At the PBEsol level, Sr-site K in Sr2SnO4 (P42/ncm) (1/8 substitution) shows an energy of substitution of 4.60 eV. At the PET-OMat-S (machine-learned potential) level, TiNiGe (P-62m) shows a K_0 of 153 GPa.